First-principles data

ωB97M-V/SMD//B3LYP-D4 with no outer waters gives [CuBr₂(H₂O)₃]⁰(aq) (square pyramid, multiplicity 2) a Cu–Br Wiberg BO of 0.33, a smallest Cu–O(water) Wiberg bond index (WBI) of 0.06 and a maximum copper–water bond order (Wiberg) of 0.17.